Computed values

An In atom (neighbours O at 2.09, 2.09, 2.10 and 2.19 Å; nearest metal Zn at 2.99 Å; 2.03 Å from the defect) with the most spin in its sphere at an O vacancy (charge +1; the missing O was bonded to 2 In and 2 Zn; nearest metals In at 2.0 Å, Zn at 2.1 Å, In at 2.2 Å, Zn at 2.9 Å and Zn at 3.5 Å) in amorphous indium-zinc oxide (1:2 In:Zn) was studied in r²SCAN (remark: a learned potential made the glass; it may ionize in a larger cell; this form is never the stable one in HSE06), where its net s spin on the atom (in its PAW sphere) equals 0.038 electrons, its net p spin on the atom (in its PAW sphere) equals 0.035 electrons and its net d spin on the atom (in its PAW sphere) equals 0.010 electrons.

Within HSE06, interstitial O in amorphous In-Ga-Zn oxide (In:Ga:Zn = 1:3:6) (at a site where it rests at charge 0 as a peroxide ion, with O bonded to Zn at 1.92 Å, Zn at 1.95 Å, Zn at 2.24 Å, and O bonded to Zn at 1.98 Å, Zn at 2.10 Å) (remark: a learned potential made the glass; not checked against measurements, and a related check on crystals missed; a single hole may be bound too weakly; one site in one model; includes a lasting rearrangement of the glass) is found to have a transition level below conduction band (0/-1) of 0.64 eV, a transition level below conduction band (-1/-2) of 1.56 eV, a transition level above valence band (0/-1) of 2.23 eV and a transition level above valence band (-1/-2) of 1.31 eV.